Calculated properties

[r2SCAN's bands fitted to HSE06's (with spin-orbit coupling)] Sr2SiS4 in P21/m: SOC-included HSE06 gap of the input bands = 3.95 eV
[r2SCAN's bands fitted to HSE06's (with spin-orbit coupling)] CsPN2 in Cmce, temperature: 600, bands: hse06, carriers: holes, doping: 19: SOC-included HSE06 gap of the input bands = 4.06 eV
[r2SCAN's bands fitted to HSE06's (with spin-orbit coupling)] Sc4SeS5 in C2/m: SOC-included HSE06 gap of the input bands = 0.96 eV
[r2SCAN's bands fitted to HSE06's (with spin-orbit coupling)] Ga4GeAs2Te in I-42m: SOC-included HSE06 gap of the input bands = 0.89 eV
[r2SCAN's bands fitted to HSE06's (with spin-orbit coupling)] Cd5TeSe4 in P3m1: SOC-included HSE06 gap of the input bands = 0.58 eV
[r2SCAN's bands fitted to HSE06's (with spin-orbit coupling)] CdBeSe2 in Pna21: SOC-included HSE06 gap of the input bands = 2.74 eV
[r2SCAN's bands fitted to HSE06's (with spin-orbit coupling)] PbSb2Te4 in R-3m: SOC-included HSE06 gap of the input bands = 0.06 eV
[r2SCAN's bands fitted to HSE06's (with spin-orbit coupling)] Zn3BeS4 in R3m: SOC-included HSE06 gap of the input bands = 3.85 eV
[r2SCAN's bands fitted to HSE06's (with spin-orbit coupling)] BiRhTe in P213: SOC-included HSE06 gap of the input bands = 0.28 eV
[r2SCAN's bands fitted to HSE06's (with spin-orbit coupling)] Na2SiS3 in Cmc21: SOC-included HSE06 gap of the input bands = 4.19 eV
[r2SCAN's bands fitted to HSE06's (with spin-orbit coupling)] SrP2 in P21/c: SOC-included HSE06 gap of the input bands = 1.44 eV
[r2SCAN's bands fitted to HSE06's (with spin-orbit coupling)] CdGaSbTe in R3m: SOC-included HSE06 gap of the input bands = 0.41 eV